MgTeO4 (#13); r²SCAN; volume: 11 Å³/atom
MgIr3 (#44); r²SCAN; volume: 14 Å³/atom